{"compound": "monoclinic Li2ZrO3", "space_group": "C2/c", "system": "+1% biaxial strain in the (001) plane", "method": "mBJ", "average electron effective mass [mₑ]": 1.02}
{"compound": "rock-salt MgO", "method": "PBE+D3", "average electron effective mass [mₑ]": 0.35}